DFT results

We ran DFT-r2SCAN on fcc Ir symmetric tilt Σ5 (210)/[001] GB with F solute (lowest-energy site, one solute atom per 0.83 nm²) and found that its r$_{min}$(F–Ir) measured from the solute is 2.07 Å, its q$_{Bader}$ of the F solute is -0.68 e and its V$_{Voronoi}$ of the F solute is 15.6 Å³.